Q: What does HSE06 ΔSCF on r2SCAN+rVV10 geometries give for a C atom (in C12H29N3Ta; bonded to 2 H, N and C; one of 4 alike) of the adsorbed product of the step O-H* + Ta(NtBu)(NEt2)3 → O-Ta(NtBu)(NEt2)2* + HNEt2 on a-HfO2 with OH coverage of 6.7 nm⁻² (θ = 0.84 nm⁻²) (remark: not checked against measurements; one small patch, and a learned potential made the glass; the product may have lower forms)?
A: The core-level C 1s binding-energy shift (relative to C bonded to 2 H, N and C in gaseous Ta(NtBu)(NEt2)3, a mean over 6 such atoms) is -0.83 eV.

Q: What does r2SCAN ΔSCF on r2SCAN+rVV10 geometries give for a C atom (in C6H18N3Zr; bonded to 3 H and C; one of 2 alike) of the adsorbed product of the step O-Zr(NEtMe)3* + NH3 → O-Zr(NH2)(NEtMe)2* + HNEtMe (earlier: Zr(NEtMe)4 binds at O-H and loses NEtMe as HNEtMe) on silanol-terminated SiO2 (α-cristobalite, (101) face) with 4.9 single ≡Si–OH sites per nm² (θ = 0.61 nm⁻²) (remark: not checked against measurements; the product may have lower forms)?
A: The C 1s XPS binding-energy shift relative to C bonded to 3 H and C in gaseous tetrakis(ethylmethylamido)zirconium (TEMAZ) is -0.29 eV, the initial-state part of the C 1s shift (relative to C bonded to 3 H and C in gaseous Zr(NEtMe)4) is 0.31 eV and the final-state (screening) part of the C 1s shift (relative to C bonded to 3 H and C in gaseous Zr(NEtMe)4) is -0.60 eV.

Q: What does r2SCAN ΔSCF on r2SCAN+rVV10 geometries give for a C atom (bonded to N and 2 C; C-N 1.35 Å, C-C 1.40 to 1.41 Å) of intact adsorbed benzotriazole on ZrO2(-111) (monoclinic, hydroxylated, bridging OH at 4.5 nm⁻²) (θ = 0.75 nm⁻²) (remark: not checked against measurements; at best metastable, as a reacted form is lower; a bond of the surface opens)?
A: The core-level C 1s binding-energy shift (relative to C bonded to N and 2 C in gaseous benzotriazole, 1.36, 1.39 and 1.41 Å from its heavy neighbours) is -0.87 eV, the initial-state part of the C 1s shift (relative to C bonded to N and 2 C in gaseous benzotriazole, 1.36, 1.39 and 1.41 Å from its heavy neighbours) is 0.16 eV and the final-state (screening) part of the C 1s shift (relative to C bonded to N and 2 C in gaseous benzotriazole, 1.36, 1.39 and 1.41 Å from its heavy neighbours) is -1.03 eV.

Q: What does PBEsol ΔSCF on r2SCAN+rVV10 geometries give for a C atom (bonded to H and 2 C, and to Ru of the surface) of intact adsorbed 2,2,6,6-tetramethyl-3,5-heptanedione (enol) on bare Ru(0001) (coverage 0.63 per nm²) (remark: not checked against measurements)?
A: The core-level C 1s binding-energy shift (relative to C bonded to H and 2 C in gaseous Hthd, after adding the adsorbate-free surface's work function) is -0.32 eV.